r²SCAN run on amorphous InGaZnO4 with a low mass density of 5.24 g cm⁻³, O atom (bonded to 2 Ga and 2 Zn; to 1 Ga and 3 Zn without the defect; 2.21 Å from the defect) at an O vacancy (charge +2; the missing O was bonded to 1 In, 1 Ga and 1 Zn; nearest metals In at 1.8 Å, Zn at 2.1 Å, Ga at 2.5 Å, Zn at 2.8 Å and Zn at 3.1 Å) (remark: not checked against measurements; a learned potential made the glass; includes a lasting rearrangement of the glass; without the cell's charged background, about 0.2 eV higher per unit of positive charge; with the core hole its sign may differ) finished: initial-state chemical shift of the O 1s binding energy from its mean in the defect-free film = 0.76 eV, change in the atom's initial-state O 1s binding energy on introducing the defect = 0.84 eV